Task: estimate the r²SCAN+rVV10 result for W_6 on NH-terminated TiN(111), NH filling every site of the next N layer (remark: an idealized termination; this method missed its lab check; reactions weren't searched for, so a lower one may exist).
Answer: energy of the surface-bond-breaking configuration relative to the lowest-energy intact configuration -2.12 eV